compound, space group, case, theory, density of states within about 0.4 eV of the Fermi level [states/eV per atom]
GaPd7As2Te2, I4/mmm, -, AM05, 0.338
SnTa3, P4/mmm, "V_Sn^0 defect, cell size N_atoms = 32", HSE06, 0.536
In4PdSr, P21/m, "Au_Pd defect, on 1 of 4 sublattice sites", r2SCAN, 0.347
BiSc2S, R-3m, "As_Bi defect, on 1 of 7 sublattice sites", HSE06, 0.365
Al3Ni4Hf, P4/mmm, -, r2SCAN, 0.501
Hf4TaC5, R-3m, "neutral C vacancy (site 1 of 3), 30-atom cell", OFR2, 0.223
Cr3Ta4, Cmmm, "vanadium dopant on a Ta site (15-fold site), on 1 of 16 sublattice sites", r2SCAN, 0.793
Pt3Ag2, P1, "neutral Ag vacancy (site 3 of 4), 30-atom cell", PBEsol, 0.913
Sn2Ge5Si, Pm, "As_Sn defect (next to 2 Ge and 2 Si), doped with 25% arsenic", TM, 0.217
Al3CuTi2, P3m1, -, r2SCAN+rVV10, 0.667
Al2Ir3Ta, P4/mmm, "V_Ir^0 defect (13-fold site), cell size N_atoms = 24", HISS, 0.253
ZnCoBa2N, P4/mmm, "Al_Zn defect, on 1 of 6 sublattice sites", r2SCAN+rVV10, 0.601